[DFT (LDA)] perovskite SrTiO3:Ca (2 Ca_Sr per 8 f.u.), one quasi-random cell, stress-free, space group Pmm2, pseudocubic axes a ≤ b ≤ c, single domain at 0 K and fixed strain (remark: the same calculation in r2SCAN+rVV10 missed its lab check; the perovskite cell's tilts and polarity may come from its cation order; the cell is polar, so this may be a frozen ferroelectric's response; omits the quantum motion that keeps real SrTiO3 non-polar): average static permittivity ⟨ε_s⟩ = 244, static dielectric constant ε_0 in the a direction = 311, total (electronic + ionic) dielectric constant along b = 278, zero-frequency relative permittivity for E ∥ c = 143
[PBE0-D3(BJ)//ωB97X-D3(BJ)] gas-phase EI fragmentation Ni(O2CH)2 + e⁻ → [O2CH]⁺ (rearrangement ion) + Ni(O2CH) + 2e⁻ (remark: not checked against measurements; a ground state's spin is unsure): 0 K thermochemical limit for the reaction = 11.74 eV